formula; case; theory; remark; initial-state contribution to the In 1s binding energy shift from the average over In atoms in the defect-free film [eV]; initial-state In 1s core-level shift (CLS) from the same atom's binding energy in the pristine structure [eV]
non-crystalline In-Zn oxide of metal composition In:Zn = 5:1; "In atom (bonded to 5 O; 2.87 Å from the defect) at interstitial H (charge +1; as a hydroxyl; nearest metals In at 2.6 Å, In at 2.7 Å, In at 2.8 Å, In at 2.9 Å and In at 3.0 Å)"; r²SCAN; "not checked against measurements; a learned potential made the glass; without the cell's charged background, about 0.2 eV higher per unit of positive charge; with the core hole its sign may differ"; -0.14; -0.03
a-InGaZnO (In:Ga:Zn = 4:1:1); "In atom (with a share of the trapped electrons; neighbours O at 2.10, 2.14 and 2.15 Å; nearest metal Zn at 2.63 Å; 2.47 Å from the defect) at interstitial H (charge -1; as a hydroxyl; nearest metals Zn at 2.4 Å, In at 2.5 Å, Zn at 2.7 Å, In at 2.8 Å and In at 3.0 Å)"; r²SCAN; "not checked against measurements; a learned potential made the glass; it may ionize in a larger cell; metals trap two of the electrons, and in HSE06 such forms are almost never as stable as charge +1; without the cell's charged background, about 0.2 eV higher per unit of positive charge; with the core hole its sign may differ"; -0.09; 0.09
non-crystalline In-Ga oxide of metal composition In:Ga = 2:1; "In atom (bonded to 5 O; 2.64 Å from the defect) at interstitial H (charge +1; as a hydroxyl; nearest metals In at 2.5 Å, In at 2.6 Å, In at 2.7 Å, In at 2.7 Å and Ga at 3.2 Å)"; r²SCAN; "not checked against measurements; a learned potential made the glass; without the cell's charged background, about 0.2 eV higher per unit of positive charge; with the core hole its sign may differ"; 0.08; 0.06
amorphous In-Ga-Zn oxide (In:Ga:Zn = 3:1:1); "In atom (bonded to 6 O; 2.99 Å from the defect) at interstitial H (charge +1; as a hydroxyl; nearest metals In at 2.6 Å, Ga at 2.7 Å, In at 2.7 Å, In at 2.9 Å and In at 3.0 Å)"; r²SCAN; "not checked against measurements; a learned potential made the glass; without the cell's charged background, about 0.2 eV higher per unit of positive charge; with the core hole its sign may differ"; 0.16; 0.19